First-principles data

GGA-PBEsol gives monoclinic In<sub>4</sub>Au<sub>4</sub>CuCo<sub>3</sub> in #10 a net magnetization of 0.13 μB/atom.

GGA-PBEsol predicts that a (100) slab of orthorhombic Ni<sub>2</sub>PtFe<sub>3</sub> in #51 (film 7.3 angstroms in thickness) has a net magnetization of 1.67 μB/atom.